Relaxed structures from a DFT study of the recoil ejection of O from the surface of initially bare Al(100), then modified (added O: 3.1 per nm²)

They can include metastable forms, forms that only their symmetry keeps from distorting, and reference structures, such as a clean host or a free molecule. Many lattices were held, and may come from another functional. Learned potentials proposed many of the starting structures, and made any amorphous part.

A slab (80 Al and 4 O atoms), relaxed in r2SCAN with the first 32 atoms held:
84
Lattice="11.281 0 0 0 11.281 0 0 0 23" pbc="T T F"
Al 1.41 1.41 2
Al 4.23 1.41 2
Al 7.051 1.41 2
Al 9.871 1.41 2
Al 1.41 4.23 2
Al 4.23 4.23 2
Al 7.051 4.23 2
Al 9.871 4.23 2
Al 1.41 7.051 2
Al 4.23 7.051 2
Al 7.051 7.051 2
Al 9.871 7.051 2
Al 1.41 9.871 2
Al 4.23 9.871 2
Al 7.051 9.871 2
Al 9.871 9.871 2
Al 0 0 3.994
Al 2.82 0 3.994
Al 5.641 0 3.994
Al 8.461 0 3.994
Al 0 2.82 3.994
Al 2.82 2.82 3.994
Al 5.641 2.82 3.994
Al 8.461 2.82 3.994
Al 0 5.641 3.994
Al 2.82 5.641 3.994
Al 5.641 5.641 3.994
Al 8.461 5.641 3.994
Al 0 8.461 3.994
Al 2.82 8.461 3.994
Al 5.641 8.461 3.994
Al 8.461 8.461 3.994
Al 9.875 1.405 6.041
Al 9.864 4.228 6.015
Al 1.424 1.399 6.082
Al 4.23 1.405 6.135
Al 7.028 1.415 6.09
Al 1.439 4.223 6.051
Al 4.231 4.222 6.139
Al 7.035 4.232 6.116
Al 7.026 7.047 6.114
Al 9.884 7.05 6.053
Al 1.438 7.063 6.081
Al 4.233 7.051 6.139
Al 1.418 9.867 6.107
Al 4.238 9.871 6.124
Al 7.033 9.869 6.095
Al 9.891 9.869 6.085
Al 11.267 2.832 8.01
Al 0.008 5.635 8.007
Al 11.277 0.027 8.135
Al 2.795 2.803 8.141
Al 8.468 2.819 8.073
Al 8.498 5.645 8.098
Al 2.802 5.66 8.149
Al 8.457 8.458 8.088
Al 2.827 11.249 8.15
Al 8.449 11.278 8.05
Al 5.646 0.007 8.179
Al 5.624 2.825 8.21
Al 5.616 5.629 8.195
Al 2.836 8.475 8.163
Al 5.646 8.463 8.187
Al 11.266 8.454 8.165
Al 1.521 1.292 10.25
Al 4.253 4.226 10.225
Al 7.125 7 10.202
Al 4.216 7.063 10.229
Al 7.156 9.847 10.179
Al 4.235 9.873 10.22
Al 4.317 1.397 10.253
Al 7.465 1.404 10.336
Al 1.523 4.185 10.315
Al 1.411 7.127 10.266
Al 1.158 9.865 10.286
Al 7.584 4.25 10.353
Al 9.808 10.986 10.425
Al 10.159 2.738 10.523
Al 9.687 8.369 10.525
Al 10.145 5.798 10.565
O 0.627 2.726 11.02
O 0.646 5.615 11.027
O 9.254 1.306 11.08
O 9.367 4.248 11.067
